Simulation summary

Compound	Symmetry	Case	Theory	Result
Ga<sub>4</sub>Y<sub>2</sub>Sr<sub>6</sub>O<sub>15</sub>	C2	point defect F<sub>O</sub>, Wyck. 4c, x/a = 0.07, y/b = 0.64, z/c = 0.69	r²SCAN with HSE06 band edges	charge-state transition level (+1/−1) referenced to the VBM 4.08 eV; charge-state transition level (+1/−1) under the CBM 1.15 eV
Cd<sub>2</sub>Ge<sub>2</sub>As<sub>3</sub>P	C2	point defect H<sub>i</sub>	r²SCAN+rVV10 with HSE06 band edges	charge-state transition level (+1/0) referenced to the VBM 0.81 eV; charge-state transition level (+1/0) under the CBM 0.00 eV